a-InGaZnO (In:Ga:Zn = 1:3:6), H atom (neighbours Zn at 1.81 Å (which has 5 O), Zn at 1.83 Å (4 O); nearest O at 2.18 and 2.52 Å) with the most spin in its sphere at interstitial H (charge 0; as H on metal; nearest metals Zn at 1.8 Å, Zn at 1.8 Å, Ga at 2.9 Å, Ga at 2.9 Å and Zn at 3.2 Å)
functional: LAK on r²SCAN geometries
remark: a learned potential made the glass; the structure isn't a minimum in HSE06; this form is never the stable one in HSE06
isotropic hyperfine coupling a_iso(¹H): 805 MHz
smallest-magnitude principal value of the ¹H hyperfine tensor: 803 MHz
principal value of A(¹H) with the second-largest magnitude: 805 MHz
principal ¹H hyperfine coupling constant of greatest magnitude: 808 MHz

a-InGaZnO (In:Ga:Zn = 4:1:1), H that isn't a hydroxyl's at interstitial H (charge 0; with a neutral H atom or a hole on O)
functional: LAK on r²SCAN geometries
remark: a learned potential made the glass; such forms are almost never the stable ones; most sites ionize in HSE06
mean ¹H Fermi contact hyperfine coupling across 5 sites: 966 MHz
lowest ¹H A_iso among 5 sites: 829 MHz
A_iso(¹H) (maximum of 5 sites): 1127 MHz
SD (1σ) of ¹H a_iso over 5 sites: 122 MHz

a-InGaZnO (In:Ga:Zn = 2:1:2), H atom (neighbours Zn at 1.70 Å (which has 4 O); nearest O at 2.32 and 2.50 Å) with the most spin in its sphere at interstitial H (charge 0; as H on metal; nearest metals Zn at 1.7 Å, Zn at 2.8 Å, Ga at 2.9 Å, In at 3.2 Å and In at 3.3 Å)
functional: LAK on r²SCAN geometries
remark: a learned potential made the glass; the structure isn't a minimum in HSE06; this form is never the stable one in HSE06
isotropic hyperfine coupling a_iso(¹H): 976 MHz
smallest-magnitude principal value of the ¹H hyperfine tensor: 974 MHz
principal value of A(¹H) with the second-largest magnitude: 975 MHz
principal ¹H hyperfine coupling constant of greatest magnitude: 978 MHz

a-Ga-Zn-O (cation ratio Ga:Zn = 1:5), H atom (neighbours Zn at 1.69 Å (which has 3 O), Zn at 1.70 Å (4 O); nearest O at 2.44 and 2.62 Å) at interstitial H (charge 0; as H on metal; nearest metals Zn at 1.7 Å, Zn at 1.7 Å, Ga at 2.9 Å, Zn at 3.0 Å and Zn at 3.1 Å)
functional: HSE06 on r²SCAN geometries
remark: a learned potential made the glass; the structure isn't a minimum in HSE06; this form is never the stable one in HSE06
isotropic hyperfine coupling a_iso(¹H): 514 MHz
smallest-magnitude principal value of the ¹H hyperfine tensor: 513 MHz
principal value of A(¹H) with the second-largest magnitude: 513 MHz
principal ¹H hyperfine coupling constant of greatest magnitude: 517 MHz

a-In-Ga-O (cation ratio In:Ga = 1:2), H atom (neighbours Ga at 1.67 Å (which has 4 O), In at 2.04 Å (5 O); nearest O at 2.48 and 2.49 Å) at an O vacancy holding one H (charge 0; as H on metal; the missing O was bonded to 3 In and 1 Ga; nearest metals Ga at 1.8 Å, In at 2.2 Å, In at 2.4 Å, In at 2.8 Å and Ga at 3.0 Å)
functional: LAK on r²SCAN geometries
remark: not checked against measurements; a learned potential made the glass; this form is never the stable one in HSE06
isotropic hyperfine coupling a_iso(¹H): 23.5 MHz
smallest-magnitude principal value of the ¹H hyperfine tensor: 21.2 MHz
principal value of A(¹H) with the second-largest magnitude: 21.7 MHz
principal ¹H hyperfine coupling constant of greatest magnitude: 27.5 MHz

a-In-Zn-O (cation ratio In:Zn = 1:2), H atom (neighbours Zn at 1.76 Å (which has 4 O), Zn at 1.78 Å (3 O); nearest O at 2.35 and 2.64 Å) with the most spin in its sphere at interstitial H (charge 0; as H on metal; nearest metals Zn at 1.8 Å, Zn at 1.8 Å, In at 3.0 Å, In at 3.1 Å and Zn at 3.2 Å)
functional: HSE06 on r²SCAN geometries
remark: a learned potential made the glass; the structure isn't a minimum in HSE06; this form is never the stable one in HSE06
isotropic hyperfine coupling a_iso(¹H): 831 MHz
smallest-magnitude principal value of the ¹H hyperfine tensor: 828 MHz
principal value of A(¹H) with the second-largest magnitude: 830 MHz
principal ¹H hyperfine coupling constant of greatest magnitude: 833 MHz

amorphous Ga2O3, H atom (nearest O at 0.988 and 2.83 Å; its O has Ga at 1.93 Å (which has 4 O), Ga at 1.94 Å (4 O)) at an O vacancy holding two H (charge +1; as one H on metal and a hydroxyl; the missing O was bonded to 3 Ga; nearest metals Ga at 1.9 Å, Ga at 1.9 Å, Ga at 2.5 Å, Ga at 3.3 Å and Ga at 3.5 Å)
functional: HSE06 on r²SCAN geometries
remark: not checked against measurements; a learned potential made the glass; this form is never the stable one in HSE06
isotropic hyperfine coupling a_iso(¹H): -6.3 MHz
smallest-magnitude principal value of the ¹H hyperfine tensor: -18.4 MHz
principal value of A(¹H) with the second-largest magnitude: 22.1 MHz
principal ¹H hyperfine coupling constant of greatest magnitude: -22.6 MHz

low-density amorphous structure of InGaZnO4 at 5.53 grams per cubic centimetre, H atom (neighbours In at 1.68 Å (which has 3 O); nearest O at 2.36 and 2.58 Å) at an O vacancy holding one H (charge 0; as H on metal; the missing O was bonded to 2 In and 1 Zn; nearest metals In at 1.9 Å, In at 2.3 Å, Zn at 2.4 Å, In at 3.2 Å and Zn at 3.3 Å)
functional: r²SCAN
remark: not checked against measurements; a learned potential made the glass; this form is never the stable one in HSE06
isotropic hyperfine coupling a_iso(¹H): 74.8 MHz
smallest-magnitude principal value of the ¹H hyperfine tensor: 73.5 MHz
principal value of A(¹H) with the second-largest magnitude: 73.6 MHz
principal ¹H hyperfine coupling constant of greatest magnitude: 77.3 MHz

a-Ga-Zn-O (cation ratio Ga:Zn = 2:1), H atom (neighbours Ga at 1.58 Å (which has 3 O), Zn at 1.92 Å (3 O); nearest O at 2.53 and 2.62 Å) at an O vacancy holding one H (charge 0; as H on metal; the missing O was bonded to 2 Ga and 1 Zn; nearest metals Ga at 1.9 Å, Ga at 2.0 Å, Zn at 2.1 Å, Ga at 2.6 Å and Zn at 3.1 Å)
functional: r²SCAN
remark: not checked against measurements; a learned potential made the glass; this form is never the stable one in HSE06
isotropic hyperfine coupling a_iso(¹H): 6.5 MHz
smallest-magnitude principal value of the ¹H hyperfine tensor: 5.5 MHz
principal value of A(¹H) with the second-largest magnitude: 5.7 MHz
principal ¹H hyperfine coupling constant of greatest magnitude: 8.3 MHz

a-InGaZnO (In:Ga:Zn = 1:4:1), H atom (neighbours Zn at 1.77 Å (which has 5 O); nearest O at 2.33 and 2.33 Å; H at 2.25 Å) with the most spin in its sphere at an O vacancy holding two H (charge +1; as two H on metals; the missing O was bonded to 3 Ga and 1 Zn; nearest metals Ga at 1.8 Å, Ga at 2.0 Å, Ga at 2.4 Å, Zn at 2.5 Å and Ga at 3.5 Å)
functional: LAK on r²SCAN geometries
remark: a learned potential made the glass; the structure isn't a minimum in HSE06; this form is never the stable one in HSE06
isotropic hyperfine coupling a_iso(¹H): 1064 MHz
smallest-magnitude principal value of the ¹H hyperfine tensor: 1061 MHz
principal value of A(¹H) with the second-largest magnitude: 1065 MHz
principal ¹H hyperfine coupling constant of greatest magnitude: 1066 MHz

a-In-Ga-O (cation ratio In:Ga = 1:1), H atom (neighbours Ga at 1.92 Å (which has 4 O); nearest O at 2.11 and 2.18 Å) with the most spin in its sphere at interstitial H (charge 0; as H on metal; nearest metals Ga at 1.9 Å, Ga at 2.5 Å, In at 2.7 Å, Ga at 2.7 Å and In at 2.7 Å)
functional: LAK on r²SCAN geometries
remark: a learned potential made the glass; this form is never the stable one in HSE06
isotropic hyperfine coupling a_iso(¹H): 1149 MHz
smallest-magnitude principal value of the ¹H hyperfine tensor: 1144 MHz
principal value of A(¹H) with the second-largest magnitude: 1149 MHz
principal ¹H hyperfine coupling constant of greatest magnitude: 1155 MHz

a-Ga-Zn-O (cation ratio Ga:Zn = 1:1), H atom (neighbours Zn at 2.05 Å (which has 3 O); nearest O at 2.64 and 2.89 Å; H at 0.764 Å) at an O vacancy holding two H (charge +1; as H2; the missing O was bonded to 2 Ga and 2 Zn; nearest metals Ga at 1.9 Å, Zn at 2.4 Å, Zn at 3.0 Å, Zn at 3.0 Å and Ga at 3.1 Å)
functional: LAK on r²SCAN geometries
remark: not checked against measurements; a learned potential made the glass; this form is never the stable one in HSE06
isotropic hyperfine coupling a_iso(¹H): -11.6 MHz
smallest-magnitude principal value of the ¹H hyperfine tensor: 2.5 MHz
principal value of A(¹H) with the second-largest magnitude: -18.3 MHz
principal ¹H hyperfine coupling constant of greatest magnitude: -18.9 MHz

a-InGaZnO (In:Ga:Zn = 3:1:1), H atom (neighbours Ga at 1.58 Å (which has 3 O), In at 2.23 Å (4 O); nearest O at 2.29 and 2.47 Å) at an O vacancy holding one H (charge 0; as H on metal; the missing O was bonded to 2 In, 1 Ga and 1 Zn; nearest metals In at 2.0 Å, In at 2.1 Å, In at 2.5 Å, Zn at 2.6 Å and Ga at 3.2 Å)
functional: HSE06 on r²SCAN geometries
remark: not checked against measurements; a learned potential made the glass; this form is never the stable one in HSE06
isotropic hyperfine coupling a_iso(¹H): 42.5 MHz
smallest-magnitude principal value of the ¹H hyperfine tensor: 40.6 MHz
principal value of A(¹H) with the second-largest magnitude: 42.3 MHz
principal ¹H hyperfine coupling constant of greatest magnitude: 44.8 MHz

a-Ga-Zn-O (cation ratio Ga:Zn = 1:2), H atom (neighbours Ga at 1.69 Å (which has 3 O), Zn at 1.71 Å (3 O); nearest O at 2.73 and 2.81 Å) at an O vacancy holding one H (charge 0; as H on metal; the missing O was bonded to 2 Ga and 1 Zn; nearest metals Zn at 1.6 Å, Ga at 1.8 Å, Zn at 3.0 Å, Ga at 3.0 Å and Zn at 3.4 Å)
functional: r²SCAN
remark: not checked against measurements; a learned potential made the glass; this form is never the stable one in HSE06
isotropic hyperfine coupling a_iso(¹H): 2.1 MHz
smallest-magnitude principal value of the ¹H hyperfine tensor: 1.3 MHz
principal value of A(¹H) with the second-largest magnitude: 1.7 MHz
principal ¹H hyperfine coupling constant of greatest magnitude: 3.5 MHz

a-InGaZnO (In:Ga:Zn = 2:1:1), H that isn't a hydroxyl's at interstitial H (charge 0; with a neutral H atom or a hole on O)
functional: LAK on r²SCAN geometries
remark: a learned potential made the glass; such forms are almost never the stable ones; some sites ionize in HSE06
mean ¹H Fermi contact hyperfine coupling across 5 sites: 768 MHz
lowest ¹H A_iso among 5 sites: 543 MHz
A_iso(¹H) (maximum of 5 sites): 1115 MHz
SD (1σ) of ¹H a_iso over 5 sites: 219 MHz

amorphous Ga-Zn oxide (Ga:Zn = 5:1), H atom (nearest O at 0.989 and 2.92 Å; its O has Ga at 1.90 Å (which has 5 O), Ga at 1.96 Å (4 O)) at an O vacancy holding two H (charge +1; as one H on metal and a hydroxyl; the missing O was bonded to 3 Ga; nearest metals Ga at 1.8 Å, Ga at 1.9 Å, Ga at 2.3 Å, Zn at 2.8 Å and Ga at 3.0 Å)
functional: LAK on r²SCAN geometries
remark: not checked against measurements; a learned potential made the glass; this form is never the stable one in HSE06
isotropic hyperfine coupling a_iso(¹H): -19 MHz
smallest-magnitude principal value of the ¹H hyperfine tensor: 29.7 MHz
principal value of A(¹H) with the second-largest magnitude: -41.3 MHz
principal ¹H hyperfine coupling constant of greatest magnitude: -45.4 MHz

a-InGaZnO (In:Ga:Zn = 1:1:2), H atom (neighbours Zn at 1.69 Å (which has 3 O), Zn at 1.75 Å (4 O); nearest O at 2.57 and 2.82 Å) at an O vacancy holding one H (charge 0; as H on metal; the missing O was bonded to 1 In and 2 Zn; nearest metals In at 1.6 Å, Zn at 2.2 Å, Zn at 2.4 Å, Zn at 3.1 Å and Ga at 3.4 Å)
functional: LAK on r²SCAN geometries
remark: not checked against measurements; a learned potential made the glass; it may ionize in a larger cell; this form is never the stable one in HSE06
isotropic hyperfine coupling a_iso(¹H): 11.9 MHz
smallest-magnitude principal value of the ¹H hyperfine tensor: 11.1 MHz
principal value of A(¹H) with the second-largest magnitude: 11.6 MHz
principal ¹H hyperfine coupling constant of greatest magnitude: 13.0 MHz

a-InGaZnO (In:Ga:Zn = 1:2:1), H atom (neighbours Zn at 1.72 Å (which has 4 O); nearest O at 2.29 and 2.31 Å) with the most spin in its sphere at interstitial H (charge 0; as H on metal; nearest metals Zn at 1.7 Å, Ga at 2.3 Å, Ga at 2.6 Å, Ga at 2.9 Å and Ga at 3.0 Å)
functional: LAK on r²SCAN geometries
remark: a learned potential made the glass; this form is never the stable one in HSE06
isotropic hyperfine coupling a_iso(¹H): 1013 MHz
smallest-magnitude principal value of the ¹H hyperfine tensor: 1012 MHz
principal value of A(¹H) with the second-largest magnitude: 1013 MHz
principal ¹H hyperfine coupling constant of greatest magnitude: 1015 MHz

a-InGaZnO (In:Ga:Zn = 1:3:2), H atom (neighbours Ga at 1.55 Å (which has 3 O), Ga at 2.00 Å (4 O); nearest O at 2.24 and 2.72 Å) at an O vacancy holding one H (charge 0; as H on metal; the missing O was bonded to 3 Ga; nearest metals Ga at 1.9 Å, Ga at 1.9 Å, Ga at 2.5 Å, Ga at 3.3 Å and Ga at 3.3 Å)
functional: HSE06 on r²SCAN geometries
remark: not checked against measurements; a learned potential made the glass; this form is never the stable one in HSE06
isotropic hyperfine coupling a_iso(¹H): 4.5 MHz
smallest-magnitude principal value of the ¹H hyperfine tensor: 2.9 MHz
principal value of A(¹H) with the second-largest magnitude: 3.7 MHz
principal ¹H hyperfine coupling constant of greatest magnitude: 6.8 MHz

a-InGaZnO (In:Ga:Zn = 3:2:1), H atom (no metal; nearest O at 2.77 and 2.83 Å; H at 0.766 Å) at an O vacancy holding two H (charge +1; as H2; the missing O was bonded to 2 In, 1 Ga and 1 Zn; nearest metals Ga at 2.0 Å, Zn at 2.6 Å, In at 2.8 Å, In at 3.1 Å and In at 3.6 Å)
functional: HSE06 on r²SCAN geometries
remark: not checked against measurements; a learned potential made the glass; it may ionize in a larger cell; this form is never the stable one in HSE06
isotropic hyperfine coupling a_iso(¹H): -28.8 MHz
smallest-magnitude principal value of the ¹H hyperfine tensor: -1.0 MHz
principal value of A(¹H) with the second-largest magnitude: -42.4 MHz
principal ¹H hyperfine coupling constant of greatest magnitude: -42.9 MHz

a-InGaZnO (In:Ga:Zn = 2:3:1), H atom (neighbours In at 1.98 Å (which has 5 O), In at 2.00 Å (5 O); nearest O at 2.46 and 2.60 Å) at an O vacancy holding one H (charge 0; as H on metal; the missing O was bonded to 1 In and 2 Ga; nearest metals Ga at 1.8 Å, Ga at 1.9 Å, In at 2.2 Å, Ga at 3.5 Å and Ga at 3.8 Å)
functional: LAK on r²SCAN geometries
remark: not checked against measurements; a learned potential made the glass; this form is never the stable one in HSE06
isotropic hyperfine coupling a_iso(¹H): 74.6 MHz
smallest-magnitude principal value of the ¹H hyperfine tensor: 70.7 MHz
principal value of A(¹H) with the second-largest magnitude: 71.6 MHz
principal ¹H hyperfine coupling constant of greatest magnitude: 81.4 MHz

a-In-Ga-O (cation ratio In:Ga = 3:1), H atom (neighbours In at 1.87 Å (which has 5 O), In at 1.92 Å (5 O); nearest O at 2.31 and 2.58 Å) at an O vacancy holding one H (charge 0; as H on metal; the missing O was bonded to 4 In; nearest metals In at 1.9 Å, In at 2.0 Å, In at 2.4 Å, In at 3.8 Å and In at 3.8 Å)
functional: r²SCAN
remark: not checked against measurements; a learned potential made the glass; it may ionize in a larger cell; this form is never the stable one in HSE06
isotropic hyperfine coupling a_iso(¹H): 27 MHz
smallest-magnitude principal value of the ¹H hyperfine tensor: 25.9 MHz
principal value of A(¹H) with the second-largest magnitude: 26.3 MHz
principal ¹H hyperfine coupling constant of greatest magnitude: 28.9 MHz

amorphous In-Zn oxide (In:Zn = 2:1), H atom (neighbours In at 1.87 Å (which has 5 O), In at 2.11 Å (5 O); nearest O at 2.40 and 2.50 Å) at an O vacancy holding one H (charge 0; as H on metal; the missing O was bonded to 4 In; nearest metals In at 2.0 Å, In at 2.2 Å, In at 2.2 Å, In at 2.7 Å and Zn at 3.6 Å)
functional: HSE06 on r²SCAN geometries
remark: not checked against measurements; a learned potential made the glass; it may ionize in a larger cell; this form is never the stable one in HSE06
isotropic hyperfine coupling a_iso(¹H): 24.6 MHz
smallest-magnitude principal value of the ¹H hyperfine tensor: 23.7 MHz
principal value of A(¹H) with the second-largest magnitude: 23.9 MHz
principal ¹H hyperfine coupling constant of greatest magnitude: 26.2 MHz